With PBEsol, we obtain for the (10-10) face of K4ZnSb2 (#166) (8.6-Å-thick slab) a surface energy per unit area of 0.3 J/m².

Calculations on the (001) face of Pt2Ni (#141) (11.4-Å-thick slab) with MEAM (force field) yield a surface energy per unit area of 2.2 J/m².

With r2SCAN, we obtain for the (010) face of Mg2PtPd3 (#65) (18.2-Å-thick slab) a surface energy per unit area of 1.4 J/m².

With r2SCAN+rVV10, we obtain for the (10-10) face of ScNi3Ga2 (#194) (7.0-Å-thick slab) a surface energy per unit area of 2.3 J/m².

Calculations on the (11-20) face of Au2InSn (#160) (7.9-Å-thick slab) with r2SCAN (remark: doubtful: it includes the strain energy of another functional's geometry) yield a surface energy per unit area of 0.6 J/m².

Calculations on the (110) face of TiAgAl2 (#99) (4.2-Å-thick slab) with r2SCAN+SOC (remark: doubtful: it includes the strain energy of another functional's geometry) yield a surface energy per unit area of 1.3 J/m².

Calculations on the (10-10) face of Bi2SbTe (#166) (5.3-Å-thick slab) with PBEsol yield a surface energy per unit area of 0.3 J/m².

With r2SCAN, we obtain for the (110) face of BaGeP2 (#122) (20.3-Å-thick slab) a surface energy per unit area of 0.5 J/m².